Q: What does r2SCAN meta-GGA give for a Zn atom (bonded to 4 O; 2.74 Å from the defect) at interstitial H (charge +1; as a hydroxyl; nearest metals Zn at 2.4 Å, Zn at 2.4 Å, Zn at 2.7 Å, In at 2.8 Å and Ga at 2.9 Å) in reduced-density amorphous InGaZnO₄ (ρ = 5.24 g cm⁻³) (remark: such values missed their lab check; a learned potential made the glass; includes a lasting rearrangement of the glass)?
A: The ⁶⁷Zn C_Q is -22.3 MHz and the EFG asymmetry parameter η is 0.66.

Task: estimate the TASK on r2SCAN geometries result for the P-4m2 phase of Si₃Ge with vanadium substituted for 2.08% of its silicon atoms (7.5×10²⁰ dopants per cm³) (ordered alloy, periodic neutral dopants, site beside 2 Si and 2 Ge, undoped r2SCAN lattice, site symmetry mm2, no SOC) (remark: not checked against measurements; another form is close in energy, and other methods may prefer it).
Answer: ΔEV on doping (host-core aligned) -0.168 eV, remaining spectral weight at the top of the valence band 78 %, atom-projected weight of V at the valence band edge EV 14 %, spin splitting at the top of the valence band (E_minority − E_majority) 0.188 eV, energy shift of the bottom of the conduction band on doping, with the cores of the host atoms lined up 0.075 eV and unfolded weight at the conduction band edge Ec 88 %

Q: What does r2SCAN meta-GGA give for P-4m2 InAlP₂ doped with 3.4×10^20 cm^-3 C on P sites (1.56% substitution) (ordered alloy, periodic dopants in charge state q = 0, undoped lattice parameters from r2SCAN, w/o SOC) (remark: the same calculation in HSE06 missed its lab check)?
A: The calculated Δ(EC − EV) on doping for the host-like band edges is -0.008 eV.

Task: estimate the HSE06 ΔSCF on r2SCAN+rVV10 geometries result for a C atom (in C4H10AlO; bonded to H, O and 2 C) of the adsorbed product of the step AlMe2(OiPr) → AlMe(OiPr)* + Me* on clean (0001) surface of β-Si₃N₄ (areal coverage of 0.67 per square nanometer) (remark: not checked against measurements; the surface is metastable, as it has a lower form; the product may have lower forms).
Answer: C 1s binding energy shift relative to C bonded to H, O and 2 C in gas-phase AlMe2(OiPr) 0.66 eV